We ran DFT (r2SCAN) on an O atom (bonded to 1 In and 2 Ga at 1.86 to 2.12 Å) in amorphous InGaZnO4 of low density (4.75 g/cm³) (defect-free, quenched sample 1) (remark: such values missed their lab check; a learned potential made the glass) and found that its quadrupole coupling C_Q of ¹⁷O is 5.03 MHz and its field-gradient asymmetry η is 0.16.